DFT (PBE) run on K2Y2S3O in Pm (remark: doubtful: it includes the strain energy of another functional's geometry) finished: ΔEf = -2.1 eV atom⁻¹
r2SCAN meta-GGA run on TaTi3Si4 in No. 47 finished: ΔEf = -0.4 eV atom⁻¹
SevenNet-l3i5 (machine-learned potential) run on AuBiS4 in P2/m finished: ΔEf = -0.1 eV atom⁻¹
DFT (PBEsol) run on Pb3CGe2 in Cm finished: ΔEf = 0.8 eV atom⁻¹
DFT-LDA run on ScInSi2O7 in C2 finished: ΔEf = -3.1 eV atom⁻¹
PET-MAD-S 1.6 (machine-learned potential) run on ordered Ga0.5Al0.5N in No. 8 finished: ΔEf = -1.2 eV atom⁻¹
DFT (PBE) run on Hf3Si2 in No. 127 (remark: doubtful: it includes the strain energy of another functional's geometry) finished: ΔEf = -0.8 eV atom⁻¹
SevenNet-0 (machine-learned potential) run on Pb3GeSn2 in No. 44 (remark: doubtful: it relaxed to a cell whose proportions differ from the given one's by over 8%) finished: ΔEf = 0.2 eV atom⁻¹
DFT (PBEsol) run on Cs2SiCl3I3 in No. 160 finished: ΔEf = -1.3 eV atom⁻¹
PW91 run on Zr3TiSnAl3 in No. 6 (remark: doubtful: it includes the strain energy of another functional's geometry) finished: ΔEf = -0.4 eV atom⁻¹
MS2 run on Au3Zn in No. 166 (remark: doubtful: it includes the strain energy of another functional's geometry) finished: ΔEf = -0.1 eV atom⁻¹
MACE-MPA-0 (machine-learned potential) run on ordered Sn0.25Ge0.75O2 in No. 156 finished: ΔEf = -1.6 eV atom⁻¹
r2SCAN meta-GGA run on Pt2MnSe3 in No. 164 (remark: doubtful: it includes the strain energy of another functional's geometry) finished: ΔEf = -0.4 eV atom⁻¹
MACE-MPA-0 (machine-learned potential) run on Hf2TaC3 in No. 12, C2/m site ordering, fraction of unlike pairs = 44% finished: ΔEf = -0.9 eV atom⁻¹
r2SCAN meta-GGA run on CoPd3GeSi3 in No. 6 (remark: doubtful: it includes the strain energy of another functional's geometry) finished: ΔEf = -0.4 eV atom⁻¹
DFT (PBE) run on GaAl2PAs2 in No. 44 finished: ΔEf = -0.5 eV atom⁻¹